Computed values

We ran r²SCAN+rVV10 on HBr adsorbed on the hydroxylated (0001) surface of wurtzite ZnO with 5.6 bridging OH per nm² (coverage 0.92 per nm², reacted: split into Br (on Zn) and H (on O), 1 Br-H bond opened) (remark: not checked against measurements; the slab has an unscreened polarization field; other products may be lower) and found that its reactive adsorption energy from the gas (negative if exothermic) is -2.63 eV.

We ran r²SCAN+rVV10 on Cl(ads) on amorphous Al2O3, OH coverage 7.2 groups/nm² (coverage of 0.90 × 10¹⁴ cm⁻²) (remark: one small patch, and a learned potential made the glass; the surface is metastable, as it has a lower form; a bond of the surface opens) and found that its energy cost of deforming the surface to its adsorbed geometry is 0.19 eV, its interaction energy of the deformed adsorbate and surface is -1.34 eV, its non-local dispersion part of the adsorption energy is -0.18 eV, its zero-point energy change upon adsorption (ΔZPE) is 0.02 eV and its harmonic wavenumber of the highest-frequency adsorbate mode is 170 cm-1.

When a Si atom (bonded to 1 O at 1.66 Å and 3 C at 1.88 to 1.90 Å; 0.6 Å into the 4H-SiC from the interface at the Si face (0001) of 4H-SiC) in a stack of atomistic model 3 of SiO2 on the basal planes of 4H-SiC is calculated with HSE06 ΔSCF (remark: atoms' shifts narrowly missed their lab check; one small model of the interface; the frozen core made Si's shifts 12% too large in test molecules), the E_B − ⟨E_B⟩ for Si 2p (average taken inside the 4H-SiC) is 0.66 eV.

When the reaction Ir(Me-amd)* → Ir(CH3NC(CH2)NCH3)* + H* on Si-terminated IrSi(011) (axes b < a < c) (Me-amd: N,N'-dimethylacetamidinate) is calculated with harmonic transition-state theory on optB88-vdW//rev-vdW-DF2 (remark: the same calculation in rev-vdW-DF2 missed its lab check on barriers), the log10 of the rate constant of the forward reaction in s⁻¹ at 200 °C is 0.7, the log10 of the rate constant of the forward reaction in s⁻¹ at 300 °C is 2.7, the log10 of the rate constant of the forward reaction in s⁻¹ at 400 °C is 4.2 and the lg(k_rev/s⁻¹) at 300 °C, site-normalised, unit coverages is 4.8.

When the bimolecular oxidative-addition reaction between Pt(CH3)2(CO)(g) and H2(g) producing PtH2(CH3)2(CO)(g) is calculated with PW6B95-D3(BJ)//ωB97X-D3(BJ) (remark: the same calculation in ωB97M-V missed its lab check on transition metals' reaction enthalpies; a species has a lower, rearranged form; strong spin-orbit coupling is left out; a species is a high-lying triplet, not what would really form), the H(products) − H(reactants) at 298 K is 189.5 kJ mol⁻¹.

When one N atom replacing one O atom in amorphous In-Ga-Zn oxide (In:Ga:Zn atomic ratio 1:1:2) (arithmetic mean of 3 sites, each with 2 Ga and 2 Zn adjacent to the defect anion, E_F at the CB edge, μ set by ½N2 and ½O2) is calculated with HSE06 (remark: a learned potential made the glass; not checked against measurements, and a related check on crystals missed), the energy of formation for charge state -1 is 3.63 eV.

We ran r2SCAN on Si-doped GaAs (F-43m, 3.4×10²⁰ cm⁻³, 1.56% of Ga sites substituted) (periodically repeated neutral dopants, lattice constants fixed at the undoped r2SCAN values, no SOC) (remark: not checked against measurements) and found that its ΔE_V on doping (host-core aligned) is -0.028 eV, its VBM spectral weight is 99 %, its proportion of the VBM wavefunction residing on Si is 0.1 %, its CBM energy of the doped crystal relative to the pristine CBM, after alignment at the host cores is -0.062 eV, its remaining spectral weight at the bottom of the conduction band is 94 % and its atom-projected weight of Si at the conduction band edge E_C is 2.2 %.

We ran TASK on a Ga dangling bond (backed by three N) with Si in place of the Ga near the interface of Al2O3 on Al0.25Ga0.75N(0001) (0.8 Å into the Al0.25Ga0.75N from its (0001) gallium-face interface with Al2O3 (interface 1)) (remark: one site in one model; the defect moves or rebonds away from this site; its depth differs with its charge; the same calculation in HSE06 missed its lab check) and found that its (+2/+1) charge transition level above the VBM of Al0.25Ga0.75N is 1.91 eV.

When hexagonal OsHfGe in P-62m, No. 189 (structure optimized with r2SCAN) is calculated with HSE06 + Boltzmann transport with a constant relaxation time (remark: the same calculation in r2SCAN missed its lab check on Hall coefficients for a constant mean free path; a component's sign depends on the scattering that is assumed; so anisotropic that a polycrystal's value can lie far from the mean), the initial slope dρ_H/dB of the ordinary Hall resistivity for B ∥ a at 295 K (negative if electron-like) is 0.769 ×10⁻¹⁰ m³/C, the 295 K low-field ordinary Hall coefficient (B along c, electrons negative, holes positive) is -23.7 ×10⁻¹⁰ m³/C and the direction-averaged ordinary low-field Hall coefficient R_H at 295 K (negative for electrons) is -7.38 ×10⁻¹⁰ m³/C.

We ran LDA on polar orthorhombic (Pca21) ZrO2 with Si on 6.25% of the cation sites ((001) film at -2% biaxial strain, one quasi-random Zr30Si2O64 cell, single domain, axis 1 the long one and 3 along the polarization as counted from fluorite) (remark: not checked against measurements) and found that its elastic modulus C11 is 395 GPa, its elastic modulus C22 is 382 GPa, its elastic modulus C33 is 421 GPa, its elastic modulus C23 is 153 GPa, its elastic modulus C13 is 141 GPa and its elastic modulus C12 is 179 GPa.

When the reaction Ir(EtCp)(cod)(g) + Al(CH3CH(CH2)CH3)3(g) → IrAl(s) + cyclo[C(CCH2)CHCHCHCH](g) + 1/2 CH2CHCCH(g) + 6 CH3CCH(g) + 8 H2(g) (cod: 1,5-cyclooctadiene) is calculated with RPBE//rev-vdW-DF2 (remark: this method missed its lab check, putting depositions too far uphill), the electronic energy change of the reaction, ΔE is 15.03 eV, the Gibbs reaction energy at 200 °C, all gases at 1 bar each is 2.82 eV, the Gibbs reaction energy at 300 °C, all gases at 1 bar each is 0.75 eV and the Gibbs reaction energy at 400 °C, all gases at 1 bar each is -1.34 eV.

We ran scalar-relativistic r²SCAN on an isolated system of one neutral helium atom and one neutral sulfur atom (lowest-energy state found, μ > 0 for S(δ+) polarity) and found that its dipole at 0.6 Å internuclear separation is -0.95 D, its dipole at 0.7 Å internuclear separation is -1.11 D, its dipole at 0.8 Å internuclear separation is -1.24 D, its dipole at 0.9 Å internuclear separation is -1.34 D, its dipole at 1 Å internuclear separation is -1.39 D and its dipole at 1.1 Å internuclear separation is -1.40 D.